pre-reactive complex for the protonolysis reaction Mo(OH)₃Cl + H₂O → Mo(OH)₄ + HCl in the gas phase, triplet multiplicity by r2SCAN-D4//ωB97X-D3(BJ) (remark: not checked against measurements) → relative enthalpy at 298 K (vs. separated reactants) -57.1 kJ/mol